Task: estimate the r2SCAN result for hydrogen interstitial close to the amorphous HfO₂/amorphous In₃GaZn₂O₈ interface (distance to interface 1 = 3.0 Å, in a-In₃GaZn₂O₈, CN(O) = 1 at q = +1, CN(O) = 2 at q = -1) (remark: one site in one model; shallow levels aren't counted).
Answer: stable charge state q for any EF in the a-In₃GaZn₂O₈ gap 1 e

Q: What does HSE06 give for an O vacancy with added F near the interface of amorphous Al2O3 on amorphous In3GaZn2O8 (5.2 Å into the amorphous Al2O3 from interface 1) (remark: one site in one model; shallow levels aren't counted)?
A: The stable charge state q for any EF in the a-In₃GaZn₂O₈ gap is 1 e.